Calculated properties

GW (G₀W₀@r2SCAN) gives trigonal Cs2YScS4 (space group P-3m1, #164) a calculated E_g^dir of 4.337 eV.

WC gives NaGeP (space group P63mc) a calculated E_g^dir of 1.260 eV.

DFT (LDA) predicts that Mg5S3Se2 (space group Cm) has a calculated E_g^dir of 2.792 eV.

hybrid DFT (HSE06) predicts that SrCa2F6 (space group P-31m) (+1.6% biaxial strain in the (0001) plane, other dimensions held) has a calculated E_g^dir of 8.610 eV, a strain energy of 3.953 meV/atom and an average in-plane stress (σ_xx + σ_yy)/2 (tensile > 0) of 2.241 GPa.

GW (G₀W₀@r2SCAN) gives hexagonal CaLiP (space group P63/mmc, #194) a calculated E_g^dir of 3.095 eV.

hybrid DFT (HSE06) gives monoclinic Na2SnZrS4 (space group P2/m, #10) a calculated E_g^dir of 0.486 eV.

HSE06+D3 predicts that Rb2ZrCl6 (space group R-3) has a calculated E_g^dir of 5.008 eV.

SCAN0 predicts that tetragonal Rb2SeF4Br2 (space group I4/mmm, #139) has a calculated E_g^dir of 3.653 eV.

DFT (r2SCAN) gives GaScIn2N4 (space group C2/m) a calculated E_g^dir of 1.742 eV.

PBEsol+D3(BJ) gives tetragonal AlBAs2 (space group P-4m2, #115) (-1.5% biaxial strain parallel to (001)) a calculated E_g^dir of 0.383 eV.

evGW0@PBEsol predicts that Sc6ZnGeN8 (space group P-42m) has a calculated E_g^dir of 2.986 eV.

CAM-B3LYP gives F (space group P63/m) (at 4 GPa) a calculated E_g^dir of 10.11 eV.

DFT-PBEsol gives rhombohedral BaPbTe2 (space group R-3m, #166) a calculated E_g^dir of 1.572 eV.

DD-r2SCANH gives orthorhombic Li4CuNI2 (space group Immm, #71) a calculated E_g^dir of 3.203 eV.

DFT (LDA) gives tetragonal LaTaO4 (lanthanum tantalate) (space group I41/a, #88) (biaxially strained by +3.6% in the (001) plane, cell otherwise fixed) a calculated E_g^dir of 4.525 eV.

DFT-PBEsol predicts that orthorhombic Na2AgBi (space group Cmcm, #63) has a calculated E_g^dir of 0.547 eV.

GLLB-SC predicts that 4H-ZnS (space group P63mc) (+1.6% uniaxial strain along [0001], other dimensions held) has a calculated E_g^dir of 3.544 eV. Experimentally, unstrained ZnS (4H, P63mc) has a band gap of 3.85 eV.

DFT-PBEsol predicts that trigonal CaMgS2O8 (space group P-3m1, #164) has a calculated E_g^dir of 5.775 eV.

hybrid DFT (HSE06) predicts that zinc-blende cadmium selenide (space group F-43m, #216) (uniaxial strain ∥ [110]: +3%) has a calculated E_g^dir of 1.382 eV, a strain energy of 3.634 meV/atom and an axial stress under uniaxial loading (tensile positive) of 1.357 GPa. In experiments on unstrained CdSe (zincblende, F-43m), the band gap is 1.7 eV (300 K).

rev-vdW-DF2 gives monoclinic Na2K3Br5 (space group C2/m, #12) a calculated E_g^dir of 4.140 eV.

CAM-B3LYP predicts that trigonal MgHg2S3 (space group P3m1, #156) has a calculated E_g^dir of 3.489 eV, a Hill shear modulus of 21.12 GPa, a VRH Young's modulus of 56.81 GPa, an elastic stiffness c11 of 90.66 GPa, an elastic stiffness c12 of 50.33 GPa and an elastic stiffness c13 of 41.78 GPa.

LAK predicts that tetragonal Ba2PdH4 (space group I4/mmm, #139) has a calculated E_g^dir of 1.933 eV.

mBJ predicts that monoclinic SiSnO4 (space group P21/c, #14) has a calculated E_g^dir of 3.721 eV.

DFT (r2SCAN) gives rhombohedral Pb4SnTe5 (space group R-3m, #166) a calculated E_g^dir of 0.862 eV. Measurements on Pb0.8Sn0.2Te (alloy, Fm-3m) find a band gap of 0.21 eV (300 K, p-type, near-surface region, from extrapolation of capacitance curve, electrolyte capacitance-voltage).